Simulation summary

Crystal	Method	Remark	n (λ = 633 nm)
In₀.₆₅Zn₀.₂₂Zr₀.₁₃O₁.₄₆ glass	r2SCAN with HSE06's shift	a learned potential made the glass	2.100